Q: What does DFT (r2SCAN) give for cubic MgIrPtAl (space group F-43m, #216)?
A: The calculated band gap with spin-orbit coupling is 0.00 eV.